According to PBEsol, monoclinic La$_3$Ru$_2$Ga$_3$ [C2/m] (remark: without LO-TO splitting) has a highest-frequency Γ mode without LO–TO splitting of 256 cm-1.
At the r²SCAN+D3(BJ) level, monoclinic AgSbS$_{16}$F$_6$ [C2/c] (pressure: 1 GPa) (remark: without LO-TO splitting) shows a highest-frequency Γ mode without LO–TO splitting of 648 cm-1.